At the SG4 level, silicon substituting for carbon (next to 6 Zr) in HfZr3C2 (No. 164) (1 in 12) (remark: doubtful: the average over energy may be far from the value at the Fermi level itself, and can even change the other way) shows an electronic density of states near the Fermi level (within about 0.4 eV) of 0.809 states/eV per atom.